{"formula": "SnZn₃Se₂Te₂", "sg": "Amm2", "xc": "PBEsol", "wavenumber of the lowest-lying optical phonon at the Brillouin zone centre (negative if imaginary) [1/cm]": 29.93}